| Compound | Space group | Case | Method | Remark | Result |
|---|---|---|---|---|---|
| H4FeNBr3 | P63 | P_N center, 1 of 4 replaced | PBEsol+DMFT | - | largest lasting moment of a d shell in the paramagnet 3.872 μB; largest instantaneous moment of a d shell 3.889 μB |
| TaWSSe3 | Cm | Sc substituting for Ta (next to 1 S and 5 Se), 1 in 4 | rVV10 | - | density of states within about 0.4 eV of the Fermi level 0.299 states/eV per atom |
| CdBr2 | R-3m | 2D sheet, N = 4 layers | r2SCAN+D3(BJ) | - | ionization potential 7.57 eV |
| NbSe2Cl2 | P-1 | 2D sheet, N = 2 layers | HSE06+D3 | - | mean electron effective mass 2.84 electron masses |
| Co6VGe | P4/mmm | Si_Ge center, 1 of 4 replaced | r2SCAN | doubtful | density of states within about 0.4 eV of the Fermi level 0.867 states/eV per atom; spin polarisation near the Fermi level -55.09 %; net spin moment of the cell 32.08 μB; largest spin moment on one atom 1.747 μB |
| D022 Al3V | - | Hg_Al center (site 2 of 2), 1 of 27 replaced | mBEEF | doubtful: it includes the strain energy of another functional's geometry | substitution energy 1.00 eV |
| Ni5Nb | F-43m | W_Nb center, 1 of 4 replaced | PBEsol | - | density of states within about 0.4 eV of the Fermi level 0.889 states/eV per atom |
| CePtSi | I41md | - | MACE-MPA-0 (machine-learned potential) | - | volume 21.1 Å³ per atom |
| Nb4Sr3O12 | Im-3 | Hf_Nb center, 1 of 8 replaced | vdW-DF2 | - | density of states within about 0.4 eV of the Fermi level 0.197 states/eV per atom |
| MgSr2PoO6 | C2/m | Bi_Po center, 1 of 4 replaced | LDA | doubtful | net spin moment of the cell 0.106 μB; largest spin moment on one atom 0.014 μB |
| TiSiO4(001) surface | P-421m | 17.1 Å thick layer | HSE06 | - | electron affinity 2.58 eV |
| In3Ga2P2Sb3 | R3m | (11-20) surface, 6.5 Å film | PBEsol | - | surface energy 0.48 J/m² |
| InGa2TeSe2 | P3m1 | P substituting for Te (site 2 of 2), 1 in 8 | rVV10 | doubtful | substitution energy 0.74 eV |
| Be2Cl3I | Cm | Ga substituting for Be, 1 in 12 | r2SCAN+rVV10 | - | substitution energy 2.32 eV |
| BiCa2PO6 | Cmc21 | - | r2SCAN | - | bulk modulus 73 GPa |
| Na2Li2ZrS3O | Cm | - | r2SCAN | - | volume 17.7 Å³ per atom |
| Hf2S3Se | P3m1 | neutral S_Se center, 24-atom host supercell | HSE12 | - | calculated widest gap near the Fermi level 1.800 eV; calculated gap between filled and empty levels 1.800 eV |
| TaZrSr2O6 | Fm-3m | - | PBEsol | - | volume 13.5 Å³ per atom |
| Nb12InSb3 | Pmmm | neutral In-on-Nb antisite (site 5 of 5), 32-atom cell | HSE06 | doubtful: the average over energy may be far from the value at the Fermi level itself, and can even change the other way | density of states within about 0.4 eV of the Fermi level 0.533 states/eV per atom |
| NiCo3Fe4 | Pmmm | - | r2SCAN | - | density of states within about 0.4 eV of the Fermi level 0.698 states/eV per atom; spin polarisation near the Fermi level -62.19 %; largest spin moment on one atom 3.035 μB |
| Mg4Ta3TiN8 | R-3m | neutral N vacancy (next to 3 Mg, 2 Ta and 1 Ti), 32-atom cell | r2SCAN | - | density of states within about 0.4 eV of the Fermi level 0.273 states/eV per atom |
| Ti5AlPb2 | I4/mcm | - | EAM (force field) | doubtful: it relaxed to a cell whose proportions differ from the given one's by over 8% | lowest optical phonon at the zone centre (negative if imaginary) -62.01 cm⁻¹ |
| InHg2CsSe4(001) surface | I222 | 13.8 Å thick layer | SOGGA | - | ionization potential 5.64 eV |
| Sn3TiS2Se6 | P3m1 | Zr_Ti center, 1 of 4 replaced | MACE-MPA-0+D3(BJ) (machine-learned potential) | - | substitution energy -0.87 eV |